Simulation summary

Q: What does r²SCAN give for an ordered substitutional alloy with Al occupying 1/8 of the Ga sites in GaAs (gallium arsenide) (F-43m, No. 216) (neutral Ga7AlAs8 cell of symmetry F-43m, in shear on (111) along [11-2], other stresses relaxed)?
A: The length of the most stretched Ga–As bond at 17.5% shear strain is 2.485 Å, the length of the most stretched Ga–As bond at 21% shear strain is 2.496 Å, the length of the most stretched Ga–As bond at 24.5% shear strain is 2.508 Å, the length of the most stretched Ga–As bond at 28% shear strain is 2.520 Å, the length of the most stretched Ga–As bond at 31.5% shear strain is 2.534 Å and the length of the most stretched Ga–As bond at 35% shear strain is 2.548 Å.